Calculated properties

Calculations on O8 Si3 Ti1 (P3m1) (+4.5% biaxial strain in the (10-10) plane, other dimensions held) with r2SCAN meta-GGA yield a hole effective mass mh* harmonically averaged over directions of 1.531 m_0 and a mean in-plane normal stress in the tension-positive convention of 11.83 GPa.
With DFT (PBEsol), we obtain for Al7 Ga1 N8 (Cm) (at 2.5 GPa) a hole effective mass mh* harmonically averaged over directions of 0.682 m_0.
With DFT (PBEsol), we obtain for K1 La1 O6 Zr2 (P4/mmm) (at 5 GPa) (remark: doubtful) a hole effective mass mh* harmonically averaged over directions of 1.601 m_0.
Calculations on B2 RbI with DFT (PBE) yield a hole effective mass mh* harmonically averaged over directions of 0.920 m_0.
Calculations on F3 La4 N3 (P2/m) (-4.5% biaxial strain in the (001) plane) with r2SCAN meta-GGA yield a hole effective mass mh* harmonically averaged over directions of 1.112 m_0, an elastic strain energy of 27.07 meV atom⁻¹ and a mean in-plane normal stress in the tension-positive convention of -5.558 GPa.
Calculations on Bi1 In1 S2 Te1 (Imm2) (at 2 GPa) with DFT-LDA (remark: doubtful) yield a hole effective mass mh* harmonically averaged over directions of 0.787 m_0.
With PBE+D3(BJ), we obtain for Hf1 S4 Sn1 (P-3m1) a hole effective mass mh* harmonically averaged over directions of 0.741 m_0.
Calculations on Al1 Cl6 Cs2 Cu1 (P-3m1) with DFT-LDA (remark: doubtful) yield a hole effective mass mh* harmonically averaged over directions of 7.888 m_0.
Calculations on Al4 B3 P7 (Cm) (+1% biaxial strain in the (001) plane, other dimensions held) with DFT (PBE) (remark: doubtful) yield a hole effective mass mh* harmonically averaged over directions of 0.344 m_0.
With revTPSS, we obtain for LaYAl2O6 (I-42m) (remark: doubtful) a hole effective mass mh* harmonically averaged over directions of 1.047 m_0.
Calculations on Ga1 O3 Sc1 (Cm) (+1.8% shear strain between [001] and [010]) with DFT (PBEsol) (remark: doubtful) yield a hole effective mass mh* harmonically averaged over directions of 2.048 m_0.
Calculations on Ta2O5 (Pmmn) with GLLB-SC yield a hole effective mass mh* harmonically averaged over directions of 2.580 m_0.
Calculations on monoclinic ZrO2 (P21/c) (-3% biaxial strain in the (001) plane) with DFT (PBE) (remark: doubtful) yield a hole effective mass mh* harmonically averaged over directions of 2.148 m_0.
With revPBE, we obtain for As1 Ba2 Cl2 Cs1 (P-6m2) (remark: doubtful) a hole effective mass mh* harmonically averaged over directions of 1.601 m_0.
With DFT (PBEsol), we obtain for Cl1 La1 Te1 (P4/nmm) (-2.4% uniaxial strain along [110]) a hole effective mass mh* harmonically averaged over directions of 0.367 m_0, an elastic strain energy of 5.559 meV atom⁻¹ and a uniaxial stress (tension positive) of -2.733 GPa.
With r2SCAN meta-GGA, we obtain for K1 O6 Sc1 Sn2 (Amm2) a hole effective mass mh* harmonically averaged over directions of 1.636 m_0.